1. K2NiF5 (Immm): r2SCAN+U formation energy -2.5 eV per atom
2. MnSn₂O₆ (P4₂/mnm): r2SCAN+U formation energy -1.9 eV per atom
3. La₃MnPO₃Te (P4/nmm): HSE06 formation energy -2.7 eV per atom
4. MgIn2Te4 (I-4): r²SCAN formation energy -0.6 eV per atom
5. NiRuCl₆ (P312): r2SCAN+U formation energy -0.8 eV per atom
6. stannite-type Cu₂CdSnTe₄: r²SCAN formation energy -0.3 eV per atom
7. Na₂TiO₃ (I4₁22): r²SCAN formation energy -2.4 eV per atom; vs experimental value: Na2TiO3 (phase not stated): formation enthalpy = -1591.2 kJ/mol (298 K)
8. Mn7Ni16Si6 (Fm-3m): r2SCAN+rVV10 formation energy -0.4 eV per atom
9. SrBi₂O₄ (P4/mmm): r2SCAN+rVV10 formation energy -1.8 eV per atom
10. CuCd2InSe4 (I-42m): r²SCAN formation energy -0.7 eV per atom
11. BiSbO₃ (R3̄): r²SCAN formation energy -1.2 eV per atom
12. Zn3WN4 (Pmn21): PBE formation energy -0.2 eV per atom
13. Rh₂Te₃ (Pbcn): PBE formation energy -0.4 eV per atom
14. VW₄C₅ (P6̄m2): r²SCAN formation energy -0.2 eV per atom
15. CsY₅CoI₈ (P4/m): r2SCAN+U+rVV10 formation energy -1.3 eV per atom
16. NaCaFeN₂ (P2₁2₁2₁): r²SCAN formation energy -0.4 eV per atom